Computed values

| Compound | Symmetry | System | Theory | Remark | Ionization potential (IP) [eV] |
|---|---|---|---|---|---|
| Sb4S3Se3 | Pmc21 | sheet, 2 layers | DFT (LDA) | doubtful | 5.53 |
| MgSbSe$_2$I | C2/m | (010) surface plane, 6.1 Å thin film | DFT-PBEsol | - | 5.38 |
| W$_2$S$_3$Te | C2/m | two-dimensional (2D) nanosheet, 1 layer thick | HISS | doubtful | 6.41 |
| Cu$_2$GeS$_3$ (copper germanium sulphide) | Imm2 | (100) surface plane, 9.4 Å thin film | hybrid DFT (HSE06) | - | 5.81 |
| In3Ga2P2As3 | Cm | (010) surface, 6.2 Å film | HISS | - | 5.70 |
| TiSiC$_2$ | Pmc2$_1$ | (110) surface plane, 11.4 Å thin film | DFT-PBEsol | - | 4.35 |
| CaS$_2$O$_6$ | R3 | two-dimensional (2D) nanosheet, 2-layer | HSE06+D3 | - | 9.30 |
| Cs$_2$KI$_3$ | - | (11$\bar{2}$0) surface slab, thickness ≈ 10 Å, indexed as {110} in the underlying cubic cell, Rb substituted for the outermost Cs | DFT-PBEsol | - | 5.35 |